Computed values

Within DFT-r2SCAN, the polar Pca2₁ phase of Hf$_{0.5}$Zr$_{0.5}$O$_{2}$ with 25 cat.% Ce (stress-free, one quasi-random Hf12Zr12Ce8O64 cell, single domain, axis 1 the long one and 3 along the polarization as counted from fluorite) (remark: not checked against measurements) is found to have a piezoelectric charge coefficient (d31) of -2.1 pm/V, a piezoelectric charge coefficient (d32) of -1.8 pm/V, a piezoelectric charge coefficient (d15) of -2.0 pm/V and a piezoelectric charge coefficient (d24) of 9.3 pm/V. Pca2_1 ZrO$_{2}$:(Gd,Ga) with 6.25% Gd and 6.25% Ga on the cation sublattice and 3.12% charge-compensating V_O on the O sublattice (stress-free, one quasi-random Zr28Gd2Ga2O62 cell, single domain, axis 1 the long one and 3 along the polarization as counted from fluorite) was studied in r2SCAN+rVV10 (remark: not checked against measurements; uncertain, as one strain is very soft), where its piezoelectric charge coefficient (d31) equals 21.4 pm/V, its piezoelectric charge coefficient (d32) equals -22.0 pm/V, its piezoelectric charge coefficient (d15) equals 16.5 pm/V and its piezoelectric charge coefficient (d24) equals 22.4 pm/V. Within DFT-r2SCAN, w-Al$_{0.67}$Sc$_{0.33}$N:(Be,O) with Be substituting 8.33% of cations and O substituting 8.33% of anions (stress-free, one quasi-random Al28Sc16Be4N44O4 cell, single domain) (remark: the same calculation in r2SCAN+rVV10 missed its lab check; uncertain, as one strain is very soft) is found to have a piezoelectric charge coefficient (d31) of -7.0 pm/V and a piezoelectric charge coefficient (d15) of -2.0 pm/V. Within DFT-HSE06, polar orthorhombic ZrO$_{2}$ (space group Pca2_1) with 6.25% of the cations replaced by Ba and 6.25% by W (stress-free, one quasi-random Zr28Ba2W2O64 cell, single domain, axis 1 the long one and 3 along the polarization as counted from fluorite) (remark: not checked against measurements; the polar phase is strongly distorted; uncertain, as one strain is very soft) is found to have a piezoelectric charge coefficient (d31) of -31.2 pm/V, a piezoelectric charge coefficient (d32) of 10.1 pm/V, a piezoelectric charge coefficient (d15) of -12.9 pm/V and a piezoelectric charge coefficient (d24) of 31.7 pm/V.